Simulation summary

Q: What does hybrid DFT (HSE06) give for Sr5CaSn2O2 [I4/mmm]?
A: The average volume per atom is 26.5 Å³ per atom.

Task: estimate the PET-OMAD-S (machine-learned potential) result for In4P3Sb [Pmm2].
Answer: max. Γ phonon freq. (computed cell) 318.9 cm⁻¹

Q: What does r2SCAN+SOC give for Ra2LaMoO6 [Fm-3m]?
A: The near-Fermi-level density of states (DOS, window half-width ≈ 0.2 eV) is 0.422 states/eV per atom.

Q: What does hybrid DFT (HSE06) give for Lu10CuAu [I4/mmm] (-1.2% uniaxial strain parallel to [001])?
A: The computed energy band gap is 0.00 eV.